First-principles data

We ran r2SCAN meta-GGA on substitutional Mg on the Ti site (MgTi) in anatase titanium dioxide (net spin moment: 1 μB for charge +1, 0 μB for charge 0) (remark: the same atoms are lower as another defect; the host also self-traps holes; from an extrapolated curve; such barriers missed their lab check, and real ones can be far lower) and found that its classical h⁺ capture barrier (CCD curve crossing, q_initial = 0) is 0.17 eV and its Marcus barrier for hole capture in charge state 0 is 0.20 eV.

When the Al-Al pair (AlHf–AlHf) in monoclinic hafnium oxide (P21/c) (spin-polarized, total moment 1 μB at charge state -1 and 0 μB at charge state -2, not the lowest-energy structure but a metastable one at charge state -2) is calculated with r2SCAN meta-GGA (remark: one charge is never the lowest (negative U); such barriers missed their lab check, and real ones can be far lower), the classical barrier to electron trapping by the defect in charge state -1, from configuration-coordinate curves is 1.68 eV.

When the vacancy-F pair (v_Si–F_i) in 4H-silicon carbide (P63mc) (k configuration on the Si sublattice, M(q = -2) = 1 μ_B, M(q = -3) = 0 μ_B) is calculated with HSE06 hybrid DFT (remark: such barriers missed their lab check, and real ones can be far lower), the classical barrier to electron trapping by the defect in charge state -2, from configuration-coordinate curves is 0.03 eV and the ΔEb for e⁻ capture (Marcus), initial charge state -2 is 0.02 eV.

When the La-vacancy pair (LaZr–VO) in HZO (HfZrO4) (Pc) (at an O site coordinated by 1 Hf and 2 Zr (mean distance 2.11 Å), magnetic moment 1 μB in charge state 0 and 0 μB in charge state -1) is calculated with HISS (remark: such barriers missed their lab check, and real ones can be far lower), the classical barrier to electron trapping by the defect in charge state 0, from configuration-coordinate curves is 0.05 eV and the ΔEb for e⁻ capture (Marcus), initial charge state 0 is 0.04 eV.

We ran HISS on substitutional As on the Al site (AsAl) in α-alumina (net spin moment: 0 μB for charge -2, 1 μB for charge -3) (remark: one charge is never the lowest (negative U); the carrier changes its orbital on the way; such barriers missed their lab check, and real ones can be far lower) and found that its classical barrier to electron trapping by the defect in charge state -2, from configuration-coordinate curves is 0.15 eV and its ΔEb for e⁻ capture (Marcus), initial charge state -2 is 0.14 eV.

We ran HISS on S on N's site next to a vacancy of N in wurtzite GaN (P63mc) (net spin 1 μB at charge +1 and 0 μB at charge 0) (remark: such barriers missed their lab check, and real ones can be far lower) and found that its classical barrier to electron trapping by the defect in charge state +1, from configuration-coordinate curves is 0.03 eV, its ΔEb for e⁻ capture (Marcus), initial charge state +1 is 0.03 eV, its classical h⁺ capture barrier (CCD curve crossing, q_initial = 0) is 2.16 eV and its Marcus barrier for hole capture in charge state 0 is 1.44 eV.

When the N-vacancy pair (NO–VGa) in β-gallium oxide (mean bond lengths 1.84 Å to the 4 O neighbours of the Ga site and 1.87 Å to the 3 Ga neighbours of the O site, net magnetization 1 μB at charge -1 and 0 μB at charge -2, metastable configuration of charge -2) is calculated with DD-r2SCAN (remark: one charge is never the lowest (negative U); such barriers missed their lab check, and real ones can be far lower), the classical barrier to electron trapping by the defect in charge state -1, from configuration-coordinate curves is 0.14 eV and the ΔEb for e⁻ capture (Marcus), initial charge state -1 is 0.12 eV.

We ran HISS on substitutional Re on the Al site (ReAl) in aluminum nitride (AlN) (net spin moment: 2 μB for charge +2, 1 μB for charge +1) (remark: such barriers missed their lab check, and real ones can be far lower) and found that its classical h⁺ capture barrier (CCD curve crossing, q_initial = +1) is 1.42 eV and its Marcus barrier for hole capture in charge state +1 is 1.13 eV.

When an O interstitial (O_i) in monoclinic zirconia (P21/c) (net spin moment: 1 μB for charge +1, 0 μB for charge 0) is calculated with HSE06 hybrid DFT (remark: one charge is never the lowest (negative U); one vibration describes it poorly; the host also self-traps holes; from an extrapolated curve; such barriers missed their lab check, and real ones can be far lower), the classical h⁺ capture barrier (CCD curve crossing, q_initial = 0) is 0.04 eV and the Marcus barrier for hole capture in charge state 0 is 0.05 eV.

We ran HISS on Tc on Sn's site in rutile SnO2 (P42/mnm) (net spin 2 μB at charge +1 and 3 μB at charge 0) (remark: such barriers missed their lab check, and real ones can be far lower) and found that its classical barrier to electron trapping by the defect in charge state +1, from configuration-coordinate curves is 0.42 eV, its ΔEb for e⁻ capture (Marcus), initial charge state +1 is 0.48 eV and its Marcus barrier for hole capture in charge state 0 is 0.14 eV.

When the vacancy-H pair (v_Si–H_i) in β-silicon nitride (spin-polarized, total moment 0 μB at charge state -1 and 1 μB at charge state -2, not the lowest-energy structure but a metastable one at charge state -2) is calculated with DD-r2SCAN (remark: a lower electronic state was found; one charge is never the lowest (negative U); the carrier moves to other atoms on the way, and a lower barrier may exist; one vibration describes it poorly; such barriers missed their lab check, and real ones can be far lower), the classical barrier to electron trapping by the defect in charge state -1, from configuration-coordinate curves is 0.24 eV and the ΔEb for e⁻ capture (Marcus), initial charge state -1 is 0.11 eV.

We ran HSE06 hybrid DFT on the In-Cr pair (In_Si–Cr_i) in silicon (Si) (net spin moment: 4 μB for charge +1, 5 μB for charge 0) (remark: from an extrapolated curve; such barriers missed their lab check, and real ones can be far lower) and found that its classical h⁺ capture barrier (CCD curve crossing, q_initial = 0) is 0.26 eV.

We ran r2SCAN meta-GGA on substitutional N on the O site (NO) in bixbyite indium oxide (Ia-3) (net spin moment: 0 μB for charge +5, 1 μB for charge +4) (remark: it has rearranged away from the named sites; an unsure charge correction; one charge would lose its carrier to a band; the same atoms are lower as another defect; from an extrapolated curve; such barriers missed their lab check, and real ones can be far lower) and found that its classical barrier to electron trapping by the defect in charge state +5, from configuration-coordinate curves is 0.31 eV and its ΔEb for e⁻ capture (Marcus), initial charge state +5 is 0.33 eV.

We ran HSE06 hybrid DFT on the Al-F pair (Al_Ga–F_i) in monoclinic IGZO (InGaZnO4) (P2/m) (ordered cations, spin moment of 3 μB in the +2 charge state and 2 μB in the +1 charge state) (remark: the same atoms are lower as another defect; the carrier changes its orbital on the way; such barriers missed their lab check, and real ones can be far lower) and found that its classical h⁺ capture barrier (CCD curve crossing, q_initial = +1) is 0.25 eV.